Calculated properties

LDA (VWN) gives Co1 Ni2 Ru2 (space group #12) (remark: doubtful: it includes the strain energy of another functional's geometry) a mixing enthalpy with respect to R$\bar{3}$m Ru$_{2}$Co$_{3}$ and R$\bar{3}$m Ru$_{2}$Ni$_{3}$ of 9.785 meV per atom.